Simulation summary

PET-MAD-S 1.6 (machine-learned potential) predicts that a Bi-on-Cd substitution (site 3 of 4) in trigonal Cd4Zn2Se3Te3 (space group P3m1) (1 out of 12) has a substitutional energy of 1.67 eV.

optPBE-vdW predicts that a La-on-Np substitution in trigonal NpH3 (space group P-3m1) (1 out of 12) (remark: doubtful: it includes the strain energy of another functional's geometry) has a substitutional energy of -1.15 eV.

MACE-MPA-0 (machine-learned potential) predicts that Pb substituting for In in Au4Zn3In (space group Pmma) (1 in 4) has a substitutional energy of 0.67 eV.

rVV10 gives a Te-on-At substitution in monoclinic PbAt2 (space group C2/m) (1 out of 24) a substitutional energy of 1.49 eV.

SevenNet-l3i5 (machine-learned potential) gives a Hg-on-Ag substitution in tetragonal Cr2AgS4 (space group I41/amd) (1 out of 4) a substitutional energy of -0.14 eV.

r2SCAN+rVV10 gives an In-on-Au substitution (8-fold site) in orthorhombic Ca2Au3Zn4Sn (space group C222) (1 out of 9) a substitutional energy of 0.46 eV.

MACE-MPA-0 (machine-learned potential) gives a Pb-on-Ga substitution in full-Heusler FeCo2Ga (1 out of 8) a substitutional energy of 2.61 eV.

MACE-MPA-0 (machine-learned potential) gives Ni substituting for Cu in CoCuAl (space group F-43m) (1 in 16) a substitutional energy of -0.57 eV.

r2SCAN+rVV10 gives a Br-on-I substitution in a sheet of Ca2MnI6 (1 out of 24) (remark: doubtful: it includes the strain energy of another functional's geometry) a substitutional energy of -0.55 eV.

r2SCAN+D3(BJ) gives an In-on-Zn substitution (next to 4 Al, 4 Ta and 4 Zn) in orthorhombic Ta2Zn3Al3 (space group Pmmm) (1 out of 12) a substitutional energy of 1.08 eV.

DFT (PBEsol) gives a Cd-on-Ga substitution in monoclinic Ga2Ti2O7 (space group P21/c) (1 out of 8) a substitutional energy of 3.59 eV.

r2SCAN+D4 gives an As-on-Se substitution in orthorhombic Cd3ZnS2Se2 (space group Cmm2) (1 out of 8) a substitutional energy of 2.35 eV.

r2SCAN meta-GGA predicts that an Au-on-Cd substitution in tetragonal CdHgTe2 (space group I-42d) (1 out of 8) has a substitutional energy of 1.47 eV.

r2SCAN+SOC gives Sb substituting for Al (site 1 of 3) in WAl5 (space group P6322) (1 in 30) a substitutional energy of 2.16 eV.

MS-PBEl gives a Ba-on-Cs substitution (site 2 of 2) in trigonal Cs3As2Cl9 (space group P-3m1) (1 out of 6) (remark: doubtful: it includes the strain energy of another functional's geometry) a substitutional energy of -0.98 eV.

PET-MAD-S 1.6 (machine-learned potential) predicts that Ge substituting for Ga in rock-salt GaTe (space group Fm-3m) (1 in 27) has a substitutional energy of 0.50 eV.

optPBE-vdW gives Nb substituting for Ti in TiMnCoPt (space group F-43m) (1 in 8) (remark: doubtful: it includes the strain energy of another functional's geometry) a substitutional energy of 0.99 eV.

PET-OMat-S (machine-learned potential) gives an Al-on-Si substitution (site 2 of 2) in monoclinic Sn3Si3N8 (space group C2) (1 out of 6) a substitutional energy of 0.05 eV.

OFR2 predicts that an Ir-on-Ti substitution (12-fold site) in tetragonal Ti5Se4 (space group I4/m) (1 out of 15) (remark: doubtful: it includes the strain energy of another functional's geometry) has a substitutional energy of 0.72 eV.

MACE-MPA-0 (machine-learned potential) gives a Mn-on-Rh substitution in tetragonal Ru2RhAl3 (space group P4/mmm) (1 out of 4) a substitutional energy of 1.68 eV.

r2SCAN+rVV10 gives Fe substituting for Ni in NiGe (space group P4/nmm) (1 in 16) (remark: doubtful: it includes the strain energy of another functional's geometry) a substitutional energy of 0.82 eV.

PBEsol+D3(BJ) gives an In-on-Si substitution in wurtz-stannite MgCu2SiS4 (1 out of 4) (remark: doubtful: it includes the strain energy of another functional's geometry) a substitutional energy of 1.35 eV.

rVV10 predicts that Hf substituting for W in 2H-WSe2 (space group P63/mmc) (1 in 8) has a substitutional energy of -0.95 eV.

MS0 predicts that a Ge-on-O substitution (site 3 of 4) in mullite-type Bi2Al4O9 (1 out of 18) (remark: doubtful: it includes the strain energy of another functional's geometry) has a substitutional energy of 9.63 eV.

PET-OMat-S+D3(BJ) (machine-learned potential) predicts that a P-on-Se substitution (site 5 of 8) in trigonal ZrSn4S2Se8 (space group P3m1) (1 out of 24) has a substitutional energy of 1.71 eV.

PET-OMAD-S (machine-learned potential) predicts that an I-on-Te substitution (site 2 of 3) in monoclinic Sb4Se3Te3 (space group Cm) (1 out of 9) (remark: doubtful: it includes the strain energy of another functional's geometry) has a substitutional energy of -0.15 eV.

PET-OMat-S (machine-learned potential) gives a Sn-on-Bi substitution (site 2 of 2) in trigonal GeBi4Se7 (space group P-3m1) (1 out of 12) (remark: doubtful: it includes the strain energy of another functional's geometry) a substitutional energy of 0.12 eV.

r2SCAN+SOC gives a Si-on-As substitution in tetragonal La2Pd2PAsO2 (space group P4mm) (1 out of 4) (remark: doubtful: it includes the strain energy of another functional's geometry) a substitutional energy of 0.17 eV.

r2SCAN meta-GGA gives Zn substituting for Mn in ZrMnGe2 (space group P4/nmm) (1 in 8) (remark: doubtful: the reference from which the result counts may be unsound) a substitutional energy of 0.08 eV.

PET-OMat-S (machine-learned potential) predicts that an As-on-Ge substitution (next to 4 Ni, 4 Pd and 1 Ti) in tetragonal TiPdNi2Ge2 (space group P4mm) (1 out of 8) has a substitutional energy of -0.18 eV.

r2SCAN meta-GGA predicts that an Al-on-Ga substitution (next to 6 Cr, 4 Ga and 4 Mn) in tetragonal Cr3MnGa2 (space group P4mm) (1 out of 8) has a substitutional energy of -0.40 eV.

HSE06 hybrid DFT gives a Cu-on-Pt substitution (site 3 of 4) in tetragonal MoPt9In2 (space group P4/mmm) (1 out of 18) (remark: doubtful: it includes the strain energy of another functional's geometry) a substitutional energy of 0.22 eV.